Calculated properties

| compound | symmetry | system | functional | remark | result |
|---|---|---|---|---|---|
| Al(acac)(CH3) adsorbed on Al/Cu-terminated η2-CuAl(001) (axes b < c < a) | - | acac: acetylacetonate | optB88-vdW//rev-vdW-DF2 | the same calculation in rev-vdW-DF2 missed its lab check | reaction energy to form it from solid aluminum and gaseous CH4, H2O and H2 1.44 eV |
| the reaction 1/2 [Cu(iPr-amd)]2(g) + 7/6 AlCl3(g) → Cu(s) + 7/6 AlCl(g) + CH3CH(CH3)NCHCH3(g) + 2/3 CH2CCH2(g) + HCN(g) + 7/3 HCl(g) | - | iPr-amd: N,N'-diisopropylacetamidinate | ωB97M-V with measured sublimation enthalpies | this method missed its lab check | change in enthalpy on reaction, ΔH, at 298 K 7.12 eV |
| aminated monoclinic HfO2(001), with 3.8 bridging NH2 and 3.8 bridging OH per nm² | - | recoil ejection of Hf(NH2) from the surface, kick along the outward normal to the group Hf(NH2) as a whole with ligands that it shared with its neighbours, which has 5 Hf-O and 1 N-Hf bonds to the surface and whose Hf lies 2.15 Å below the highest atom, 1.06 nm² cell at 0 K | r2SCAN | - | ⟨d(Hf-O)⟩ to the surface before the kick 2.08 Å; interatomic distance in the N–Hf bond to the surface before momentum transfer 2.31 Å; pre-kick Hf-N bond length in the group 2.20 Å; mean N–H bond distance within the group prior to the kick 1.02 Å; net Bader charge on the group before the kick 1.98 e; pre-kick Bader charge of the kicked Hf 2.56 e |
| BN | F-43m, cubic | Mg_B–V_N pair, charge state 0 | r2SCAN | the vacancy's electrons may be shared out unevenly | avg. Bader charge (3 B sites, 2.0 Å from defect center) 1.74 e; avg. Bader charge (3 N sites, 2.3 Å from defect center) -2.23 e; avg. Bader charge (6 N sites, 2.6 Å from defect center) -2.20 e; avg. Bader charge (2 N sites, 3.0 Å from defect center) -2.22 e; Bader partial charge q on one nitrogen atom lying 3.1 Å from the defect center -2.22 e; avg. Bader charge (3 B sites, 3.4 Å from defect center) 2.21 e |
| unpassivated AlN(10-10) surface | - | etch step *Al + *NH2 + HCl(g) → *Al-Cl + NH3(g) (HCl turning NH2 into NH3; once the site has reacted with 2 HCl), 0.93 nm² surface cell | r²SCAN+rVV10 | - | outward surface dipole change per cell from before to after the step, with any gas-phase product removed -0.22 e Å |
| alpha-quartz GeO2 | - | Al_Ge–F_O pair, charge -1, spin 1/2, about C1 symmetry, nucleus: Al with 3 O at 1.72 to 1.74 Å and 1 F at 1.73 Å, part of the defect, 3.28 Å from the atom with the most spin | HSE06 | this charge is never the stable one; the isotropic part lacks core polarization | isotropic component of the aluminum-27 hyperfine interaction 0.51 MHz; ²⁷Al dipolar hyperfine coupling b (A∥ = a_iso + 2b) 0.65 MHz |
| aqueous cleavage of the Si-O bond of Si(OH)2-O in the ring Si(OH)2O(SiH2O)3 (a cluster model of SiO2) by HF2⁻ with NH4⁺ | - | microsolvated by 3 additional H2O, c(preassociated etchant) = 1 mol/L, associative path | ωB97M-V/SMD//B3LYP-D4 | this method missed its lab check | ΔG‡ at 25 °C (maximum rise in G from the reactants or any prior minimum) 43.3 kJ mol⁻¹; log10(k_Eyring/s⁻¹) per bond at 25 °C with 1 mol/L pre-associated etchant 5.2 |
| [Fe(C10H13N2O8)(H2O)](aq) | - | pentagonal bipyramidal, sextet, ligand bound by 2 amine N and 4 carboxyl O, protonated at carboxyl O; ligand, in any protonation state: ethylenediaminetetraacetate | ωB97M-V/SMD//B3LYP-D4 with 12 explicit outer waters | - | combined IAO charge of all outer-sphere H2O molecules -0.09 e |
| outward N diffusion at NiAl(100) (Al-terminated) | - | 1.5 N/nm², most stable site at 2.15–4.3 Å depth → most stable site at depth ≤ 2.15 Å | RPBE on rescaled rev-vdW-DF2 geometries | not checked against measurements; run without spin, though it may be magnetic | overall activation energy (no ZPE) 0.31 eV |
| β-Ga2O3 | C2/m | In on Ga's site next to Si on Ga's site, charge +1, at a 6-fold site of Ga and a 4-fold site of Ga, C1 symmetry, local vibrational mode: the 4th highest of 4, mostly of atoms other than the defect's Si | r2SCAN | may lie within the host's longitudinal optical band | modal KE fraction (O neighbour, 1.66 Å from defect Si) 0.40; fraction of the mode's kinetic energy on an O atom 1.64 Å from the defect's Si (larger fraction of 2 such atoms) 0.21; modal KE fraction (O neighbour, 1.65 Å from defect Si) 0.20; KE(O)/KE(mode) for O at 1.64 Å from defect Si (lower ratio of 2 such atoms) 0.07; kinetic energy distribution (KED) fraction for the Si atom in the defect 0.05 |
| amorphous In-Ga-Zn oxide (In:Ga:Zn = 2:1:3) | - | Zn atom (neighbours O at 1.90, 1.98, 1.99 and 2.04 Å; nearest metal Zn at 2.82 Å; 2.39 Å from the defect) at an O vacancy (charge +2; the missing O was bonded to 2 In and 1 Zn; nearest metals Zn at 2.4 Å, Zn at 2.6 Å, In at 2.7 Å, In at 3.0 Å and In at 3.1 Å) | HSE06 ΔSCF on r²SCAN geometries | not checked against measurements; a learned potential made the glass; without the cell's charged background, about 0.2 eV higher per unit of positive charge | ΔBE(Zn 2p) relative to the Zn mean in the defect-free film 0.76 eV |
| non-crystalline Ga-Zn oxide of metal composition Ga:Zn = 1:2 | - | O atom (neighbours Ga at 1.84 Å (which has 4 O), Zn at 1.88 Å (4 O), Zn at 1.90 Å (4 O)), undefected host, quenched structure no. 5, broadening width 1 eV, energies corrected to reproduce the experimental peak in ZnO | LAK with a full core hole on r²SCAN geometries | not checked against measurements; a learned potential made the glass | oxygen K-edge photoabsorption cross section at peak 1 of 4 1.08 Mb; O K-edge XAS intensity at the top of peak 2 of 4 (as a cross section) 0.94 Mb; O K-edge XANES peak cross-section (peak 3 of 4) 0.53 Mb; oxygen K-edge X-ray absorption cross section at peak 4 of 4 0.44 Mb |
| (110)-oriented α-PdCl2 | - | reaction Pd* + 2 Cl* + N2H4(g) → Pd vacancy + PdCl2(N2H4)(g) at a top Pd atom (originally bonded to 4 Cl), 1.55 nm² surface cell | r²SCAN+rVV10 | not checked against measurements | overall reaction energy, normalised to the number of atoms removed 3.19 eV |
| Si | Fd-3m, cubic | Ag_i at the core of the undissociated 60° dislocation, Burgers vector 1/2⟨110⟩, line along ⟨110⟩, glide plane (111), core structure: glide set, with a 5/7 ring and its core atoms paired along the line, one defect per 15.4 Å of line | r2SCAN | - | nearest-neighbour distance of Ag in the bulk, charge state +1 2.50 Å; q_Löwdin(Ag), bulk, defect charge +1 0.88 e |
| bond-breaking step that turns adsorbed HfH(NH2)Cl into adsorbed HfH(NH2) plus chlorine adatom on Hf/N-terminated HfN(100) | - | - | harmonic transition-state theory on rev-vdW-DF2 | this method missed its lab check on barriers | base-10 logarithm of the forward reaction rate constant in s⁻¹ at 200 °C 4.7; base-10 logarithm of the forward reaction rate constant in s⁻¹ at 300 °C 6.1; base-10 logarithm of the forward reaction rate constant in s⁻¹ at 400 °C 7.1; log10 of the reverse rate coefficient in s⁻¹ per surface site at 300 °C, for unit coverages of the reacting species 9.1 |
| H-terminated Ge(001)-(2×1) | - | reaction SiHCl3(g) + H* → SiHCl2* + HCl(g) (exchange with a surface group; the two bonds swap partners) at a surface Ge atom, 2.56 nm² surface cell | HSE06-D3(BJ)//r²SCAN+rVV10 | not checked against measurements | adsorption energy prior to reaction, negative for binding -0.47 eV; E(separated products) − E(separated reactants) 0.19 eV; pre-desorption reaction energy, from separated reactants to adsorbed products -0.05 eV; energy of desorption of the gaseous product 0.24 eV |
| amorphous Ga-Zn oxide (Ga:Zn = 5:1) | - | Ga atom (bonded to 4 O; 3.48 Å from the defect) at an O vacancy with one H 3.9 Å away (charge +1; as H on metal; the missing O was bonded to 3 Ga; the metals nearest to the vacant site are Ga at 1.8 Å, Ga at 2.1 Å, Ga at 2.4 Å, Ga at 2.9 Å and Ga at 3.2 Å) | LAK on r²SCAN geometries | such values missed their lab check; a learned potential made the glass | gallium-71 quadrupolar coupling C_Q 12.5 MHz |
| zinc-blende GaP | F-43m | Si on Ga's site next to a vacancy of Ga, in its lowest form at each charge | HSE06 | it may have changed its form; not checked against measurements | E_f(ε) − E_f(0) for charge state q = -1 with EF at the VBM, biaxial strain ε = -2% in the (001) plane, most favorable orientation -414 meV |
| the aqueous cleavage of the Ge-Ge bond of Ge(GeH3)2F-GeH3 (a cluster model of germanium) by OH⁻ | - | 3 further explicit waters, etchant at 1 mol/L, associative path | ωB97M-V/C-PCM//B3LYP-D4 | this method missed its lab check; the change with temperature is unreliable; ωB97M-V's barriers for Ge and SiGe are far above those from measured etch rates | log₁₀(k_TST/s⁻¹) per bond (80 °C, [etchant] = 1 M) 0.0 |
| (101) face of alpha-cristobalite SiO2 with 2.4 O-bound trimethylsilyl groups and 2.4 OH groups per square nanometre | - | C atom (in a molecule with no bond to the surface; bonded to 2 H and 2 C) of intact adsorbed EtCOOH, at a coverage of 0.61/nm² | r²SCAN+rVV10 | one of several forms of this termination; at best metastable, as a reacted form is lower | bond distance R(C–H) 1.09 Å; minimum C–C bond length 1.50 Å; largest bond length d(C–C) 1.52 Å; Δz above the uppermost heavy atom of the adsorbate-free surface 0.7 Å |
| gas-phase reaction RhCp(CO)(NCMe) → RhCp(NCMe) + CO | - | NCMe: acetonitrile | a collision-limit estimate on PBE0-D3(BJ) | not checked against measurements | upper limit of log10 k∞ (k∞ in s⁻¹) at 300 °C -1.2; upper limit of log10 k∞ (k∞ in s⁻¹) at 400 °C 1.7 |
| single H atom inserted into amorphous Ru72B28 | - | averaged over structural models, ZPE neglected | RPBE on rescaled r²SCAN geometries | the same calculation in r2SCAN missed its lab check on diffusion barriers; for H in metallic glasses such barriers are mostly above the measured ones; a learned potential made the glass | Ea for permeation from H2(g) per atom 0.79 eV; diffusion activation energy 0.63 eV |
| first activated complex in the acid hydrolysis with H3O⁺ of the Si-N bond of silicon nitride cluster Si(OH)3-NHSiH3 in water | - | 4 further explicit waters, etchant at 1 mol/L, associative path; at this point: Si-O forms | ωB97M-V/SMD//B3LYP-D4 | - | Wiberg bond order between the central Si and the leaving N 0.49; partial charge on the central Si from IAO population analysis 1.88 e; leaving-nitrogen IAO charge -0.94 e; Si-O Wiberg bond order (forming bond) 0.20 |
| gaseous Ni(MeCp)(OH) | - | name: hydroxo(methylcyclopentadienyl)nickel | G0W0@ωB97X-D3(BJ)//ωB97X-D3(BJ) | not checked against measurements | negative of the energy of occupied level 19 relative to vacuum, counted from the highest, degenerate levels grouped 14.1 eV; negative of the energy of occupied level 20 relative to vacuum, counted from the highest, degenerate levels grouped 14.6 eV; negative of the energy of occupied level 21 relative to vacuum, counted from the highest, degenerate levels grouped 14.9 eV; negative of the energy of occupied level 22 relative to vacuum, counted from the highest, degenerate levels grouped 14.9 eV; negative of the energy of occupied level 23 relative to vacuum, counted from the highest, degenerate levels grouped 15.6 eV; negative of the energy of occupied level 24 relative to vacuum, counted from the highest, degenerate levels grouped 15.8 eV |